Calculated properties

α-cristobalite SiO2(101) with 4.9 F per nm², ligand transfer F* + Sn(CH3)4 → CH3* + SnF(CH3)3, which hands CH3 to a top Si atom (originally bonded to 3 O and 1 F), 1.63 nm² cell
functional: ωB97M-V//r²SCAN+rVV10 with a CCSD(T) cluster correction
remark: r2SCAN+rVV10 missed its lab check on barriers
activation barrier (from the adsorbed state): 2.02 eV
transition-state energy (relative to the separated reactants): 1.61 eV
reverse barrier (from the adsorbed products): 1.82 eV
overall barrier (largest rise from any state to a later one, desorption included): 2.02 eV

bare (111) surface of Cu2O, ordered monolayer of the carboxylic acid C8H8O2 (R-COOH → RCOO* + H*, R = benzyl, H* on a surface anion), grafting density 3.23 molecules/nm², 1 per simulation cell
functional: rev-vdW-DF2
remark: this kind of calculation missed its lab check; a non-stoichiometric surface may be more stable; protons moved, so the layer isn't quite the equation's product; includes a rearrangement of the surface
monolayer thickness (from the uncoated surface's top atom to the molecules', not counting H): 6.4 Å